Calculated properties

With rev-vdW-DF2, we obtain for the step in which adsorbed CH3C(O)2CHC(CH3)O and adsorbed O react to give adsorbed CH3C(O)2CHC(CH2)O and adsorbed OH on Rh(100) (remark: this method missed its lab check; a lower path, on which other bonds change too, may exist) an activation barrier from the separately adsorbed reactants of 0.84 eV. Calculations on cyclo[CH(O)CH2CH2CHCHCH2CH2CH]* + O* → cyclo[CCH(O)CH2CH2CHCHCH2CH2]* + OH* on Ir(100) with r2SCAN+rVV10//rev-vdW-DF2 (remark: the same calculation in rev-vdW-DF2 missed its lab check) yield an activation barrier from the separately adsorbed reactants of 0.87 eV. Calculations on the reaction MoO2(acac)2* + O* → MoO2(acac)* + CH3C(O)2CHC(CH3)O* on Mo(321) precovered with 7.8 O per nm² (1.67 nm² cell, acac: acetylacetonate) with RPBE//rev-vdW-DF2 (remark: the layer rearranges into a higher form than its reference, and a lower one may exist; only an estimate, as no saddle converged) yield an activation barrier from the separately adsorbed reactants of 3.31 eV.